When an O–vacancy defect pair (ON–VB) in boron nitride (BN) in F-43m (charge +1, spin 3/2, about C3v symmetry, nucleus: B with 4 N at 1.53 to 1.57 Å, 1.53 Å from the atom with the most spin, mean of 3 alike) is calculated with DFT-HSE06 (remark: a state with opposed spins is lower; not HSE06's ground state), the quadrupole coupling eQVzz/h of ¹¹B is 0.33 MHz, the field-gradient asymmetry η is 0.07, the net spin on the atom (in its Voronoi cell) is -0.005 electrons, the net s spin on the atom (in its PAW sphere) is -0.005 electrons and the net p spin on the atom (in its PAW sphere) is -0.012 electrons.